Computed values

Si₀.₅Ge₀.₅(100)(2×1) at 1 ML Cl coverage (one Cl on each dimer atom), reaction PH2(tBu) → PH(tBu)* + H* (PH2(tBu) = (tert-butyl)phosphine), 1.22 nm² cell by r2SCAN+rVV10 (remark: one random arrangement of the alloy) → P-Si distance at the transition state (a bond that the reaction forms) 2.28 Å, H-Ge distance at the transition state (a bond that the reaction forms) 1.79 Å, P-H distance at the transition state (a bond that the reaction breaks) 1.61 Å, lower bound on the transition state's imaginary frequency 455 cm-1